{"compound": "oxidative reaction of H₂O₂ with the Ge–H bond of Ge(SiH₃)₂F–H (a molecular model of SiGe) in aqueous medium", "system": "3 additional H2O treated explicitly, etchant at 1 mol dm⁻³, oxidation in one elementary step as an alternative to the lowest route found", "method": "LC-ωPBE-D3(BJ)/SMD//B3LYP-D4", "remark": "this method missed its lab check; ωB97M-V's barriers for Ge and SiGe are far above those from measured etch rates", "maximum Gibbs energy rise from the reactants or any minimum to a later transition state at 25 °C [kJ/mol]": 168.2}
{"compound": "ordered Hf₀.₅Zr₀.₅O₂", "space_group": "P2₁, #4", "system": "platinum interstitial defect (Ptᵢ), alloy with ordered site occupancies", "method": "r2SCAN", "remark": "the guest may have taken a host atom's site", "Q_Bader(Pt), q = -2 [e]": -0.92, "Q_Bader(Pt), q = -3 [e]": -1.16}